First-principles data

Formula; Case; Functional; Remark; ¹⁷O NMR quadrupolar coupling parameter C_Q [MHz]
low-density a-InGaZnO₄ (ρ = 5.53 g/cm³); "O atom (bonded to 3 Ga; 3.78 Å from the defect) at interstitial H (charge +1; as a hydroxyl; nearest metals Ga at 2.4 Å, In at 2.7 Å, Ga at 2.8 Å, Zn at 2.9 Å and In at 3.5 Å)"; HSE06 on r2SCAN geometries; "such values missed their lab check; a learned potential made the glass"; 4.81